When neutral antisite germanium on the indium sublattice in orthorhombic Sr$_5$InGe$_2$ [Fmmm, no. 69] (32-atom supercell) is calculated with rev-vdW-DF2, the DOS near E$_F$ (about ±0.4 eV) is 0.717 states/eV per atom. We ran DFT-LDA on tetragonal Y$_3$AgZn$_2$ [P4/mmm, no. 123] and found that its DOS near E$_F$ (about ±0.4 eV) is 0.846 states/eV per atom. We ran HSE on YHfCu4 [P4/mmm] and found that its DOS near E$_F$ (about ±0.4 eV) is 0.309 states/eV per atom. We ran PBEsol+D3 on monoclinic SnPb$_3$O$_8$ [Pm, no. 6] and found that its DOS near E$_F$ (about ±0.4 eV) is 0.479 states/eV per atom.